Calculated properties

## monoclinic zirconia, aluminum-on-zirconium substitution paired with a calcium-on-zirconium substitution, charge -3
r²SCAN results
remark: such values missed their lab check, which had only other elements
defect-induced change in the 3d binding energy of one zirconium atom 2.8 Å from the center of the defect (initial-state model, relative to the perfect crystal): -0.93 eV
defect-induced change in the 3d binding energy of one zirconium atom 3.0 Å from the center of the defect (initial-state model, relative to the perfect crystal): -0.55 eV